Calculated properties

According to PBEsol on r2SCAN geometries, a knocked-on arsenic atom in InGaAs₂ (CuAu-ordered zinc blende structure, bonded to 2 Ga and 2 In, 144-atom cell at 0 K, kicked about 3° off [1-11], 5° from pointing at a bonded neighbour, on a line that passes 0.2 Å from the Ga atom 2.5 Å ahead, one trajectory after a recoil of 9.95 eV) (remark: not checked against measurements) has an excess energy of the relaxed damaged cell over the undamaged cell of 3.92 eV.